According to r2SCAN + Boltzmann transport with a constant relaxation time, cubic TiRh3 (space group Pm-3m) (at the r2SCAN equilibrium geometry) (remark: this method missed its lab check on Hall coefficients for a constant mean free path) has an ordinary weak-field Hall coefficient at 295 K (negative if electron-like) of 2.04 ×10⁻¹⁰ m³/C.
According to scalar-relativistic PBE0, an isolated pair of neutral Zn and I atoms (lowest electronic state found, head-on collision, by centre-of-mass energy) (remark: not checked against measurements) has a distance of closest approach (at 1 eV) of 1.956 Å, a distance of closest approach (at 3 eV) of 1.842 Å, a distance of closest approach (at 10 eV) of 1.634 Å, a distance of closest approach (at 30 eV) of 1.393 Å, a distance of closest approach (at 100 eV) of 1.115 Å and a distance of closest approach (at 300 eV) of 0.884 Å.
At the rev-vdW-DF2 level, the surface reaction NH3(ads) + Br(ads) → NH2(ads) + HBr(ads) on Mo(110) bearing 3.6 preadsorbed Br per nm² (slab area 1.12 × 10⁻¹⁴ cm² per cell) (remark: not checked against measurements) shows a reaction energy (each species adsorbed separately) of 1.53 eV.
According to DD-PBE0 on HSE06 geometries, an O–Au defect pair (O_i–Au_Si) in diamond cubic silicon (charge 0, spin 1/2, about Cs symmetry, nucleus: Si with 3 Si at 2.33 to 2.40 Å and 1 Au at 2.37 Å, 4.11 Å from the atom with the most spin) has a net spin on the atom (in its Voronoi cell) of 0.016 electrons.
At the PBE0-D3(BJ)//ωB97X-D3(BJ) level, gaseous PtI3 (name: platinum triiodide) (remark: not checked against measurements; a ground state's spin is unsure) shows an adiabatic ionization energy (the cation is rearranged) of 8.68 eV.
At the DFT-HSE06 level, substitutional Pt on the Ga site in alpha-gallium nitride (net spin moment: 2 μB for charge -1, 1 μB for charge -2) shows a mass-weighted displacement ΔQ between the charge states (-1/-2) of 5.00 amu^½ Å and a largest displacement of an atom between the charge states (-1/-2) of 0.34 Å.
According to rev-vdW-DF2, Ta(CH3)3Cl(ads) → Ta(CH3)2Cl(ads) + CH3(ads) on Al3Ta(110) with Al termination (remark: this method missed its lab check) has an activation barrier from the adsorbed reactant of 0.64 eV.
At the B2GP-PLYP-D3(BJ)//ωB97X-D3(BJ) level, dissociative electron attachment to gas-phase RhO2 yielding RhO⁻ + O (remark: not checked against measurements) shows a thermochemical threshold energy at 0 K of 3.32 eV.